{"compound": "low-density non-crystalline InGaZnO4 (mass density 4.75 g/cm³)", "system": "Zn atom (neighbours O at 1.89, 1.91, 1.96 and 2.16 Å; nearest metal In at 3.10 Å; 4.48 Å from the defect) at interstitial H (charge 0; as H on metal; nearest metals Zn at 1.7 Å, In at 2.6 Å, In at 2.8 Å, In at 3.0 Å and Ga at 3.2 Å)", "method": "HSE06 on r2SCAN geometries", "remark": "a learned potential made the glass; the structure isn't a minimum in HSE06; this form is never the stable one in HSE06", "net s spin on the atom (in its PAW sphere) [electrons]": 0.000, "net p spin on the atom (in its PAW sphere) [electrons]": 0.003, "net d spin on the atom (in its PAW sphere) [electrons]": 0.003}